First-principles data

the surface reaction H₂O* → OH* + H* on the (211) face of iridium at an initial methylcyclopentadienyl (MeCp) coverage of 1.6 nm⁻² (cell cross-section 1.82 nm^2) was studied in optB88-vdW//rev-vdW-DF2 (remark: the same calculation in rev-vdW-DF2 missed its lab check on clean surfaces' barriers), where its activation energy from the adsorbed reactant equals 0.58 eV and its Ea of the reverse step, with the products adsorbed apart as the reference equals 1.30 eV.
the reaction Al(N(CH3)2)(Cp)* → Al(N(CH3)2)* + (Cp)* on Al-terminated D023-ZrAl3(110) was studied in RPBE//rev-vdW-DF2, where its activation energy from the adsorbed reactant equals 0.51 eV.